{"formula": "Al7NSb6", "sg": "I-4m2", "xc": "HSE", "formation energy [eV per atom]": -0.19}
{"formula": "Co4InSn2Sb", "sg": "I4/mmm", "xc": "r²SCAN", "formation energy [eV per atom]": 0.55}
{"formula": "GeZr6C6Sn", "sg": "R3m", "xc": "r²SCAN", "formation energy [eV per atom]": -0.21}
{"formula": "Mn2Ge", "sg": "P-62m", "xc": "SCAN+rVV10", "remark": "doubtful: it includes the strain energy of another functional's geometry", "formation energy [eV per atom]": -0.18}